{"compound": "LaZnPO", "space_group": "R-3m", "method": "DFT-PBEsol", "elastic constant C13 [GPa]": 55.26, "elastic constant C33 [GPa]": 176.4, "elastic constant C44 [GPa]": 45.75, "Poisson's ratio ν_H in the Hill approximation": 0.277, "longitudinal wave velocity of the polycrystalline aggregate [km/s]": 5.436, "transverse elastic wave velocity in the polycrystal [km/s]": 3.021}
{"compound": "Ag2TlBiCl6", "space_group": "R3", "system": "+3% biaxial strain in the (0001) plane, other dimensions held", "method": "DFT-HSE06", "theoretical bandgap [eV]": 4.16}
{"compound": "Fe2GaC", "space_group": "C2/m", "method": "DFT-PBEsol", "remark": "not the ground state; doubtful: it relaxed to a cell whose proportions differ from the given one's by over 8%", "magnetization M [μB/atom]": 0.41}
{"compound": "Cu3Al3SeS5", "space_group": "P31m", "method": "DFT-r2SCAN", "lowest zone-centre optic mode frequency (negative when imaginary) [cm⁻¹]": 64.15}